Computed values

* trigonal SrLaAl2Si2 (P-3m1): PET-OMAD-S (machine-learned potential) wavenumber of the lowest-lying optical phonon at the Brillouin zone centre (negative if imaginary) 97.08 1/cm
* rhombohedral In7PAs6 (R3m), +2% uniaxial strain parallel to [11-20]: r2SCAN meta-GGA mean transverse strain ε_trans -0.551 %
* In4GaAs3Sb2 (Cm): SevenNet-l3i5+D3(BJ) (machine-learned potential) average volume per atom 30 Å³ per atom
* A15 Mo3Sn (Pm-3n), (110)-plane biaxial strain: -1.6%: DFT (PBEsol) average volume per atom 16 Å³ per atom
* Sr2SnO4 (Cmce), at 5 GPa: MACE-MPA-0 (machine-learned potential) average volume per atom 15 Å³ per atom
* Sc2InN3 (P-3m1), at 8 GPa: HSE06 hybrid DFT calculated bandgap energy 2.1 eV
* tetragonal CdAl2O4 (P-42m): DFT (PBEsol) c33 170.3 GPa, c44 33.24 GPa, Poisson's ratio (Voigt–Reuss–Hill average) 0.346
* rhombohedral TeSeO6 (R-3): r2SCAN+D3(BJ)-ATM (remark: without LO-TO splitting) highest optical phonon frequency at Γ 800 1/cm